Simulation summary

When Au5GaP (space group P4/mmm) is calculated with optB88-vdW, the electronic DOS in a window of about ±0.2 eV centered on the Fermi energy is 0.346 states/eV per atom. We ran r2SCAN on Mn6GaGe (space group P-6m2) and found that its electronic DOS in a window of about ±0.2 eV centered on the Fermi energy is 0.805 states/eV per atom, its near-E_F spin polarization is -41.91 %, its Hill shear modulus is 60.84 GPa, its Young's modulus (Voigt–Reuss–Hill average) is 134.0 GPa, its elastic stiffness coefficient c11 is 123.2 GPa and its elastic stiffness coefficient c12 is 17.83 GPa. When monoclinic SbTeSe₃ (space group P2₁/m, No. 11) (at 3 gigapascals) is calculated with HSE06 (remark: doubtful: the cell's symmetry or starting geometry may have kept it from a lower structure), the electronic DOS in a window of about ±0.2 eV centered on the Fermi energy is 0.285 states/eV per atom. We ran r2SCAN on orthorhombic PdZn (space group Pmmn, No. 59) and found that its electronic DOS in a window of about ±0.2 eV centered on the Fermi energy is 0.298 states/eV per atom, its mean carrier speed at the Fermi energy is 8.765 10⁵ m/s, its Hill shear modulus is 32.23 GPa, its Young's modulus (Voigt–Reuss–Hill average) is 89.79 GPa, its isotropic Poisson ratio (VRH) is 0.393 and its polycrystalline longitudinal sound velocity is 4.283 km s⁻¹. When orthorhombic RuZr₂N (space group Immm, No. 71) (lattice fixed to that of TiZr₂N) is calculated with r2SCAN, the electronic DOS in a window of about ±0.2 eV centered on the Fermi energy is 0.906 states/eV per atom and the mean carrier speed at the Fermi energy is 2.537 10⁵ m/s. When Y4Si5Ge (space group C2/m) (-0.5% uniaxial strain along [001]) is calculated with r2SCAN, the electronic DOS in a window of about ±0.2 eV centered on the Fermi energy is 0.250 states/eV per atom, the strain energy E_s is 0.113 meV atom⁻¹ and the uniaxial stress (tension positive) is -0.596 GPa. We ran rMS-RPBEl on tetragonal Lu₂Pt₂In (space group P4/mbm, No. 127) (remark: doubtful) and found that its electronic DOS in a window of about ±0.2 eV centered on the Fermi energy is 0.464 states/eV per atom. We ran HSE06 on orthorhombic SbB₃N₄ (space group Amm2, No. 38) and found that its electronic DOS in a window of about ±0.2 eV centered on the Fermi energy is 0.049 states/eV per atom. When tetragonal YRh₂P₂ (space group P4/nmm, No. 129) is calculated with WC, the electronic DOS in a window of about ±0.2 eV centered on the Fermi energy is 0.506 states/eV per atom. We ran TM on NbPt3 (space group Pmmn) (+1% biaxial strain in the (100) plane) and found that its electronic DOS in a window of about ±0.2 eV centered on the Fermi energy is 0.605 states/eV per atom. When rhombohedral BaAgAl₂ (space group R-3m, No. 166) (lattice fixed to that of BaAgZn₂) is calculated with HISS, the electronic DOS in a window of about ±0.2 eV centered on the Fermi energy is 0.728 states/eV per atom and the mean carrier speed at the Fermi energy is 4.120 10⁵ m/s. When cubic TaFe₄Zn (space group F-43m, No. 216) is calculated with SOGGA11, the electronic DOS in a window of about ±0.2 eV centered on the Fermi energy is 0.813 states/eV per atom, the near-E_F spin polarization is 1.42 % and the largest single-site spin moment (m_max) is 1.568 μB. When L10 VRh (at 6 gigapascals) is calculated with WC, the electronic DOS in a window of about ±0.2 eV centered on the Fermi energy is 1.070 states/eV per atom and the mean carrier speed at the Fermi energy is 4.462 10⁵ m/s. When tetragonal ScCr₂Ge₂ (space group I4/mmm, No. 139) (under biaxial strain of -1% in the (001) plane) is calculated with HSE06, the electronic DOS in a window of about ±0.2 eV centered on the Fermi energy is 0.249 states/eV per atom, the largest single-site spin moment (m_max) is 3.563 μB, the strain energy E_s is 1.882 meV atom⁻¹ and the ⟨σ_∥⟩ (tension positive) is -1.777 GPa. We ran HSE06 on rhombohedral In₂Ga₂NSb₃ (space group R-3m, No. 166) (remark: doubtful) and found that its electronic DOS in a window of about ±0.2 eV centered on the Fermi energy is 0.397 states/eV per atom. We ran MS0 on monoclinic CuAgSe₃ (space group C2, No. 5) and found that its electronic DOS in a window of about ±0.2 eV centered on the Fermi energy is 0.467 states/eV per atom. We ran r2SCAN+SOC on monoclinic ZrNb₄ (space group C2/m, No. 12) and found that its electronic DOS in a window of about ±0.2 eV centered on the Fermi energy is 1.493 states/eV per atom. When monoclinic Ta₂NbMo₆ (space group C2/m, No. 12) is calculated with LDA (VWN), the electronic DOS in a window of about ±0.2 eV centered on the Fermi energy is 0.499 states/eV per atom. When hexagonal Ba₂PdNiSb₂ (space group P-6m2, No. 187) (under biaxial strain of -1.2% in the (0001) plane) is calculated with HISS (remark: doubtful: the cells may be in different spin or electronic states, so their differences needn't come from the stated change), the electronic DOS in a window of about ±0.2 eV centered on the Fermi energy is 0.350 states/eV per atom, the near-E_F spin polarization is -13.92 %, the largest single-site spin moment (m_max) is 0.237 μB, the strain energy E_s is 4.047 meV atom⁻¹ and the ⟨σ_∥⟩ (tension positive) is -1.802 GPa. We ran LDA on hexagonal InSb (space group P6₃/mmc, No. 194) (lattice fixed to that of InAs) and found that its electronic DOS in a window of about ±0.2 eV centered on the Fermi energy is 0.359 states/eV per atom and its mean carrier speed at the Fermi energy is 10.01 10⁵ m/s. When tetragonal Nb₂VCr (space group P4/mmm, No. 123) (lattice fixed to that of Nb₂VMo) is calculated with AM05, the electronic DOS in a window of about ±0.2 eV centered on the Fermi energy is 1.502 states/eV per atom and the mean carrier speed at the Fermi energy is 3.778 10⁵ m/s. We ran r2SCAN on tetragonal PuPt₂Si₂ (space group P4/nmm, No. 129) (under biaxial strain of +0.5% in the (001) plane) (remark: not the ground state) and found that its electronic DOS in a window of about ±0.2 eV centered on the Fermi energy is 0.674 states/eV per atom, its near-E_F spin polarization is 35.63 %, its largest single-site spin moment (m_max) is 4.968 μB, its strain energy E_s is 0.466 meV atom⁻¹ and its ⟨σ_∥⟩ (tension positive) is 0.879 GPa. When tetragonal CdMgSTe (space group I-4m2, No. 119) (at 4 gigapascals) is calculated with PBEsol+D3(BJ), the electronic DOS in a window of about ±0.2 eV centered on the Fermi energy is 0.110 states/eV per atom. We ran r2SCAN on Nb2WMo4 (space group Fmm2) (at 2 GPa) and found that its electronic DOS in a window of about ±0.2 eV centered on the Fermi energy is 0.520 states/eV per atom.